Computed values

At the r²SCAN level, the Zr(Y)–Vac(O) pair in cubic Y2O3 (in its lowest form at each charge) (remark: not checked against measurements) shows a P_min (q = +1, EF at VBM), lowest principal value of the elastic dipole tensor Pij (P > 0 for expansion) of -6.6 eV, a median eigenvalue of Pij for q = +1 and EF = Ev (positive = lattice expansion) of -5.1 eV and a P1 in the +1 charge state for EF = Ev (elastic dipole principal values ordered P1 ≥ P2 ≥ P3, positive for dilatation of the crystal) of -3.5 eV. At the HSE06 level, the Sn(Si)–K(i) pair in low quartz (SiO2) (in its lowest form at each charge) (remark: depends on the cell's size; not checked against measurements) shows a P_min (q = +1, EF at VBM), lowest principal value of the elastic dipole tensor Pij (P > 0 for expansion) of 2.8 eV, a median eigenvalue of Pij for q = +1 and EF = Ev (positive = lattice expansion) of 6.2 eV and a P1 in the +1 charge state for EF = Ev (elastic dipole principal values ordered P1 ≥ P2 ≥ P3, positive for dilatation of the crystal) of 14.9 eV. At the DD-r²SCAN level, Fe on Sn's site in rutile SnO2 (P42/mnm) (in its lowest form at each charge) (remark: the supercell may bias an open shell's anisotropy; not checked against measurements) shows a P_min (q = -1, EF at VBM), lowest principal value of the elastic dipole tensor Pij (P > 0 for expansion) of -4.9 eV, a median eigenvalue of Pij for q = -1 and EF = Ev (positive = lattice expansion) of -3.3 eV and a P1 in the -1 charge state for EF = Ev (elastic dipole principal values ordered P1 ≥ P2 ≥ P3, positive for dilatation of the crystal) of -1.1 eV. At the r²SCAN level, the F(O)–Sr(Hf) pair in ferroelectric orthorhombic HfO2 (in its lowest form at each charge) (remark: not checked against measurements) shows a P_min (q = -1, EF at VBM), lowest principal value of the elastic dipole tensor Pij (P > 0 for expansion) of 14.6 eV, a median eigenvalue of Pij for q = -1 and EF = Ev (positive = lattice expansion) of 17.0 eV and a P1 in the -1 charge state for EF = Ev (elastic dipole principal values ordered P1 ≥ P2 ≥ P3, positive for dilatation of the crystal) of 24.3 eV. At the HSE06 level, the N(C)–Sn(C) pair in cubic diamond (C) (in its lowest form at each charge) shows a P_min (q = +1, EF at VBM), lowest principal value of the elastic dipole tensor Pij (P > 0 for expansion) of 44.0 eV, a median eigenvalue of Pij for q = +1 and EF = Ev (positive = lattice expansion) of 48.2 eV and a P1 in the +1 charge state for EF = Ev (elastic dipole principal values ordered P1 ≥ P2 ≥ P3, positive for dilatation of the crystal) of 48.2 eV. At the r²SCAN level, the Y(Cu) defect in C16 CuAl2 (remark: not checked against measurements) shows a minimum principal component of the elastic dipole tensor (positive = expansive) of 14.1 eV, an intermediate eigenvalue of the elastic dipole tensor (positive for lattice expansion) of 17.0 eV and a highest principal component of the elastic dipole tensor, P_max (positive for expansion of the host) of 30.0 eV. At the HSE06 level, the As(Ga)–Mg(Ga) pair in ZB GaAs (in its lowest form at each charge) shows a P_min (q = -1, EF at VBM), lowest principal value of the elastic dipole tensor Pij (P > 0 for expansion) of 4.2 eV, a median eigenvalue of Pij for q = -1 and EF = Ev (positive = lattice expansion) of 9.2 eV and a P1 in the -1 charge state for EF = Ev (elastic dipole principal values ordered P1 ≥ P2 ≥ P3, positive for dilatation of the crystal) of 10.0 eV. According to PBEsol, interstitial W in rutile GeO2 (P42/mnm) (in the lowest form on its migration path) (remark: a rival form or path lies close; the supercell may bias an open shell's anisotropy; not checked against measurements) has a P_min (q = +3, EF at VBM), lowest principal value of the elastic dipole tensor Pij (P > 0 for expansion) of 37.1 eV, a median eigenvalue of Pij for q = +3 and EF = Ev (positive = lattice expansion) of 45.7 eV and a P1 in the +3 charge state for EF = Ev (elastic dipole principal values ordered P1 ≥ P2 ≥ P3, positive for dilatation of the crystal) of 54.6 eV. According to r²SCAN, the As(Ge)–Vac(Ge) pair in diamond-cubic Ge (in its lowest form at each charge) has a P_min (q = -2, EF at VBM), lowest principal value of the elastic dipole tensor Pij (P > 0 for expansion) of -13.5 eV, a median eigenvalue of Pij for q = -2 and EF = Ev (positive = lattice expansion) of -5.4 eV and a P1 in the -2 charge state for EF = Ev (elastic dipole principal values ordered P1 ≥ P2 ≥ P3, positive for dilatation of the crystal) of -3.1 eV. At the DD-r²SCAN level, the Li(Al)–Zn(Al) pair in wurtzite AlN (P6_3mc) (in its lowest form at each charge) (remark: the pair may not be bound; not checked against measurements) shows a P_min (q = -2, EF at VBM), lowest principal value of the elastic dipole tensor Pij (P > 0 for expansion) of -4.2 eV, a median eigenvalue of Pij for q = -2 and EF = Ev (positive = lattice expansion) of 20.2 eV and a P1 in the -2 charge state for EF = Ev (elastic dipole principal values ordered P1 ≥ P2 ≥ P3, positive for dilatation of the crystal) of 20.4 eV. According to RPBE, Pt on Co's site next to a vacancy of Co in hcp Co (P63/mmc) (in the lowest form on its migration path) (remark: a rival form or path lies close; this method missed its lab check) has a minimum principal component of the elastic dipole tensor (positive = expansive) of 1.3 eV, an intermediate eigenvalue of the elastic dipole tensor (positive for lattice expansion) of 3.8 eV and a highest principal component of the elastic dipole tensor, P_max (positive for expansion of the host) of 4.1 eV. According to r²SCAN, the F(O)–Zr(La) pair in hexagonal La2O3 (in its lowest form at each charge) (remark: not checked against measurements) has a P_min (q = +2, EF at VBM), lowest principal value of the elastic dipole tensor Pij (P > 0 for expansion) of -7.8 eV, a median eigenvalue of Pij for q = +2 and EF = Ev (positive = lattice expansion) of -4.8 eV and a P1 in the +2 charge state for EF = Ev (elastic dipole principal values ordered P1 ≥ P2 ≥ P3, positive for dilatation of the crystal) of 0.9 eV. According to HSE06, the F(O)–P(Si) pair in zircon-type HfSiO4 (in its lowest form at each charge) (remark: the pair may not be bound; not checked against measurements) has a P_min (q = +2, EF at VBM), lowest principal value of the elastic dipole tensor Pij (P > 0 for expansion) of -0.4 eV, a median eigenvalue of Pij for q = +2 and EF = Ev (positive = lattice expansion) of 1.1 eV and a P1 in the +2 charge state for EF = Ev (elastic dipole principal values ordered P1 ≥ P2 ≥ P3, positive for dilatation of the crystal) of 5.4 eV. According to DD-r²SCAN, the C(O)–Fe(Ga) pair in beta-Ga2O3 (in its lowest form at each charge) (remark: the pair may not be bound; the supercell may bias an open shell's anisotropy; not checked against measurements) has a lowest eigenvalue of the elastic dipole tensor in charge state 0 (positive for lattice expansion) of -3.9 eV, a middle principal value of the elastic dipole tensor Pij at q = 0 (positive = expands the crystal) of 11.5 eV and a largest eigenvalue of the defect force-dipole tensor at charge 0 (positive when the defect expands the lattice) of 14.7 eV. At the HSE06 level, P on In's site next to Sn on In's site in zinc-blende InP (F-43m) (in its lowest form at each charge) (remark: the pair may not be bound) shows a P_min (q = +3, EF at VBM), lowest principal value of the elastic dipole tensor Pij (P > 0 for expansion) of -4.1 eV, a median eigenvalue of Pij for q = +3 and EF = Ev (positive = lattice expansion) of -3.7 eV and a P1 in the +3 charge state for EF = Ev (elastic dipole principal values ordered P1 ≥ P2 ≥ P3, positive for dilatation of the crystal) of -3.4 eV. According to r²SCAN, the C(O)–C(O) pair in HfZrO4 (Pc) (an ordered alloy, in its lowest form at each charge) (remark: not checked against measurements) has a P_min (q = +2, EF at VBM), lowest principal value of the elastic dipole tensor Pij (P > 0 for expansion) of 3.9 eV, a median eigenvalue of Pij for q = +2 and EF = Ev (positive = lattice expansion) of 6.3 eV and a P1 in the +2 charge state for EF = Ev (elastic dipole principal values ordered P1 ≥ P2 ≥ P3, positive for dilatation of the crystal) of 20.2 eV. At the r²SCAN level, Te on O's site in wurtzite ZnO (P63mc) (in its lowest form at each charge) (remark: not checked against measurements) shows a P_min (q = +1, EF at VBM), lowest principal value of the elastic dipole tensor Pij (P > 0 for expansion) of 19.3 eV, a median eigenvalue of Pij for q = +1 and EF = Ev (positive = lattice expansion) of 21.1 eV and a P1 in the +1 charge state for EF = Ev (elastic dipole principal values ordered P1 ≥ P2 ≥ P3, positive for dilatation of the crystal) of 22.3 eV. At the r²SCAN level, Sr on La's site next to interstitial H in rhombohedral LaAlO3 (R-3c) (in its lowest form at each charge) (remark: rough, as the host's stress is far from linear; depends on the cell's size; not checked against measurements) shows a lowest eigenvalue of the elastic dipole tensor in charge state 0 (positive for lattice expansion) of -6.3 eV, a middle principal value of the elastic dipole tensor Pij at q = 0 (positive = expands the crystal) of 3.4 eV and a largest eigenvalue of the defect force-dipole tensor at charge 0 (positive when the defect expands the lattice) of 14.8 eV. At the HSE06 level, the Mo(i) defect in wurtzite GaN (P6_3mc) (in the lowest form on its migration path) (remark: the supercell may bias an open shell's anisotropy; not checked against measurements) shows a P_min (q = +3, EF at VBM), lowest principal value of the elastic dipole tensor Pij (P > 0 for expansion) of 15.9 eV, a median eigenvalue of Pij for q = +3 and EF = Ev (positive = lattice expansion) of 26.6 eV and a P1 in the +3 charge state for EF = Ev (elastic dipole principal values ordered P1 ≥ P2 ≥ P3, positive for dilatation of the crystal) of 27.9 eV. At the r²SCAN level, the Au(Ga) defect in CuAu-type InGaAs2 (an ordered alloy, in its lowest form at each charge) (remark: the spin is unsure; not checked against measurements) shows a lowest eigenvalue of the elastic dipole tensor in charge state 0 (positive for lattice expansion) of -4.9 eV, a middle principal value of the elastic dipole tensor Pij at q = 0 (positive = expands the crystal) of 3.9 eV and a largest eigenvalue of the defect force-dipole tensor at charge 0 (positive when the defect expands the lattice) of 3.9 eV. According to HSEsol, the Al(Si)–H(i) pair in zircon-type ZrSiO4 (in its lowest form at each charge) (remark: not checked against measurements) has a lowest eigenvalue of the elastic dipole tensor in charge state 0 (positive for lattice expansion) of 3.6 eV, a middle principal value of the elastic dipole tensor Pij at q = 0 (positive = expands the crystal) of 9.1 eV and a largest eigenvalue of the defect force-dipole tensor at charge 0 (positive when the defect expands the lattice) of 12.6 eV. According to DD-r²SCAN, N on O's site next to Si on In's site in bixbyite In2O3 (Ia-3) (in its lowest form at each charge) (remark: the supercell may bias an open shell's anisotropy; not checked against measurements) has a P_min (q = +3, EF at VBM), lowest principal value of the elastic dipole tensor Pij (P > 0 for expansion) of -7.0 eV, a median eigenvalue of Pij for q = +3 and EF = Ev (positive = lattice expansion) of -0.8 eV and a P1 in the +3 charge state for EF = Ev (elastic dipole principal values ordered P1 ≥ P2 ≥ P3, positive for dilatation of the crystal) of 6.8 eV. At the DD-r²SCAN level, the C(Al)–Ga(Al) pair in alpha-Al2O3 (R-3c) (in its lowest form at each charge) (remark: the supercell may bias an open shell's anisotropy; not checked against measurements) shows a P_min (q = +2, EF at VBM), lowest principal value of the elastic dipole tensor Pij (P > 0 for expansion) of 0.1 eV, a median eigenvalue of Pij for q = +2 and EF = Ev (positive = lattice expansion) of 1.7 eV and a P1 in the +2 charge state for EF = Ev (elastic dipole principal values ordered P1 ≥ P2 ≥ P3, positive for dilatation of the crystal) of 27.9 eV. At the r²SCAN level, the Vac(Te)–Vac(Te) pair in zincblende ZnTe (in its lowest form at each charge) (remark: not checked against measurements) shows a P_min (q = +2, EF at VBM), lowest principal value of the elastic dipole tensor Pij (P > 0 for expansion) of 3.5 eV, a median eigenvalue of Pij for q = +2 and EF = Ev (positive = lattice expansion) of 7.2 eV and a P1 in the +2 charge state for EF = Ev (elastic dipole principal values ordered P1 ≥ P2 ≥ P3, positive for dilatation of the crystal) of 8.4 eV. According to r²SCAN, the Au(Si)–N(Si) pair in diamond cubic Si (Fd-3m) (in its lowest form at each charge) has a P_min (q = +1, EF at VBM), lowest principal value of the elastic dipole tensor Pij (P > 0 for expansion) of -21.0 eV, a median eigenvalue of Pij for q = +1 and EF = Ev (positive = lattice expansion) of -13.0 eV and a P1 in the +1 charge state for EF = Ev (elastic dipole principal values ordered P1 ≥ P2 ≥ P3, positive for dilatation of the crystal) of 1.6 eV. According to HSE06, the Ga(Si)–O(i) pair in 4H-SiC (P6_3mc) (in its lowest form at each charge) (remark: not checked against measurements) has a lowest eigenvalue of the elastic dipole tensor in charge state 0 (positive for lattice expansion) of 14.0 eV, a middle principal value of the elastic dipole tensor Pij at q = 0 (positive = expands the crystal) of 15.9 eV and a largest eigenvalue of the defect force-dipole tensor at charge 0 (positive when the defect expands the lattice) of 32.8 eV. At the r²SCAN level, the Mg(Ti)–Y(Ti) pair in anatase TiO2 (in its lowest form at each charge) (remark: not checked against measurements) shows a P_min (q = -1, EF at VBM), lowest principal value of the elastic dipole tensor Pij (P > 0 for expansion) of 22.8 eV, a median eigenvalue of Pij for q = -1 and EF = Ev (positive = lattice expansion) of 24.6 eV and a P1 in the -1 charge state for EF = Ev (elastic dipole principal values ordered P1 ≥ P2 ≥ P3, positive for dilatation of the crystal) of 26.6 eV. At the DD-r²SCAN level, the C(N)–C(N) pair in c-BN (in its lowest form at each charge) (remark: not checked against measurements) shows a P_min (q = +1, EF at VBM), lowest principal value of the elastic dipole tensor Pij (P > 0 for expansion) of 1.9 eV, a median eigenvalue of Pij for q = +1 and EF = Ev (positive = lattice expansion) of 16.9 eV and a P1 in the +1 charge state for EF = Ev (elastic dipole principal values ordered P1 ≥ P2 ≥ P3, positive for dilatation of the crystal) of 18.3 eV. At the DD-r²SCAN level, B on Mg's site next to Na on Mg's site in MgO (Fm-3m) (in its lowest form at each charge) (remark: the supercell may bias an open shell's anisotropy; not checked against measurements) shows a P_min (q = -1, EF at VBM), lowest principal value of the elastic dipole tensor Pij (P > 0 for expansion) of 2.7 eV, a median eigenvalue of Pij for q = -1 and EF = Ev (positive = lattice expansion) of 5.0 eV and a P1 in the -1 charge state for EF = Ev (elastic dipole principal values ordered P1 ≥ P2 ≥ P3, positive for dilatation of the crystal) of 13.9 eV. According to HSE06, the B(Si)–O(N) pair in Si2N2O (Cmc2_1) (in its lowest form at each charge) (remark: not checked against measurements) has a lowest eigenvalue of the elastic dipole tensor in charge state 0 (positive for lattice expansion) of -13.9 eV, a middle principal value of the elastic dipole tensor Pij at q = 0 (positive = expands the crystal) of -6.8 eV and a largest eigenvalue of the defect force-dipole tensor at charge 0 (positive when the defect expands the lattice) of 2.6 eV. At the r²SCAN level, the C(O)–Cl(O) pair in m-ZrO2 (in its lowest form at each charge) (remark: not checked against measurements) shows a P_min (q = +3, EF at VBM), lowest principal value of the elastic dipole tensor Pij (P > 0 for expansion) of -1.3 eV, a median eigenvalue of Pij for q = +3 and EF = Ev (positive = lattice expansion) of 12.7 eV and a P1 in the +3 charge state for EF = Ev (elastic dipole principal values ordered P1 ≥ P2 ≥ P3, positive for dilatation of the crystal) of 18.9 eV. According to r²SCAN, Li on Be's site next to interstitial H in wurtzite BeO (P63mc) (in its lowest form at each charge) (remark: the pair may not be bound; not checked against measurements) has a P_min (q = -2, EF at VBM), lowest principal value of the elastic dipole tensor Pij (P > 0 for expansion) of 9.2 eV, a median eigenvalue of Pij for q = -2 and EF = Ev (positive = lattice expansion) of 21.3 eV and a P1 in the -2 charge state for EF = Ev (elastic dipole principal values ordered P1 ≥ P2 ≥ P3, positive for dilatation of the crystal) of 22.4 eV.